Simulation summary

Q: What does r2SCAN give for Ca₂N₂H (No. 15)?
A: The mean distance from Ca to its 7 nearest neighbours is 2.433 Å.

Task: estimate the HSE06 result for BaCaC2O6 (P21/m).
Answer: mean distance from Ca to its 7 nearest neighbours 2.403 Å